monoclinic V11Ir [C2/m], neutral missing vanadium atom (Va_V) (site 4 of 5), V-rich case, periodic cell with 24 atoms by r2SCAN+SOC (remark: doubtful: it includes the strain energy of another functional's geometry) => formation energy 3.40 eV
RuPb3O6 [Cmc21], neutral H interstitial, 40-atom cell, from the pure elements by SevenNet-0 (machine-learned potential) (remark: doubtful: it includes the strain energy of another functional's geometry) => formation energy -0.80 eV
tetragonal CrCo2Zn2 [I4/mmm], neutral missing zinc atom (VZn), pure-element reservoirs, 25-atom supercell by LDA (remark: doubtful: it includes the strain energy of another functional's geometry) => formation energy 1.56 eV
tetragonal Cs2Lu2Bi2S [I4/mmm], neutral missing lutetium atom (VLu), pure-element reservoirs, 35-atom supercell by MS-B86bl (remark: doubtful: it includes the strain energy of another functional's geometry) => formation energy 2.63 eV
ScCu6O8 [Fm-3m], neutral Cu vacancy, 30-atom cell, from the pure elements by r2SCAN => formation energy 2.12 eV
MgB2F8 [C2/m], neutral F vacancy (site 1 of 3), 33-atom cell, from the pure elements by optB88-vdW (remark: doubtful: it includes the strain energy of another functional's geometry) => formation energy 6.63 eV
monoclinic ordered SnPtS3.5Te0.5 [Cm], neutral platinum on the sulfur site (PtS) (site 5 of 5), pure-element reservoirs, 24-atom supercell by LDA (remark: doubtful: it includes the strain energy of another functional's geometry) => formation energy 2.25 eV
cubic Nb3Zn [Pm-3n], neutral missing niobium atom (VNb), Zn-rich case, periodic cell with 32 atoms by r2SCAN => formation energy 1.94 eV
orthorhombic MnFePtNi [Imm2], neutral missing platinum atom (VPt), pure-element reservoirs, 32-atom supercell by PBEsol => formation energy 2.71 eV
rhombohedral RhCu5 [R32], neutral missing rhodium atom (VRh), Cu-rich case, periodic cell with 24 atoms by HSE06 (remark: doubtful: it includes the strain energy of another functional's geometry) => formation energy 0.91 eV
monoclinic La2AgGa2 [C2/m], neutral gallium on the silver site (GaAg), pure-element reservoirs, 30-atom supercell by SevenNet-0 (machine-learned potential) => formation energy -0.56 eV
cubic HfAuCu4 [F-43m], neutral missing gold atom (VAu), pure-element reservoirs, 24-atom supercell by HSE06 (remark: doubtful: it includes the strain energy of another functional's geometry) => formation energy 3.02 eV
Y4ScS5 [I4/mmm], neutral S vacancy (next to 6 Y), 50-atom cell, from the pure elements by BEEF-vdW (remark: doubtful: it includes the strain energy of another functional's geometry) => formation energy 4.01 eV
KCaCl3 [Cmcm], neutral Cl vacancy (site 1 of 2), 30-atom cell, from the pure elements by LDA (remark: doubtful: it includes the strain energy of another functional's geometry) => formation energy 5.00 eV
In2GaP2As [Pm], neutral P vacancy (site 4 of 4), 24-atom cell, from the pure elements by LDA (remark: doubtful: it includes the strain energy of another functional's geometry) => formation energy 2.70 eV
monoclinic YHf2Ni9 [C2/m], neutral missing nickel atom (VNi) (site 2 of 3), pure-element reservoirs, 36-atom supercell by r2SCAN => formation energy 0.97 eV